Simulation summary

We ran HISS on a Si vacancy with added 3 H near the interface of pseudomorphic Si0.5Ge0.5 on Si(001) (in the silicon, 3.4 Å away from interface 1) (remark: one site in one model; the defect moves or rebonds away from this site; not checked against measurements) and found that its total energy gain from adding 3 free H atoms, charge state -1 throughout is 9.42 eV and its binding energy of 3 H atoms with respect to free atoms, positive for bound, Fermi level at the middle of the Si0.5Ge0.5 band gap is 9.63 eV.